Computed values

HfSeTe (P3m1), two-dimensional crystal, 4 monolayers
functional: LDA (VWN)
density of states within about 0.2 eV of the Fermi level: 0.238 states/eV per atom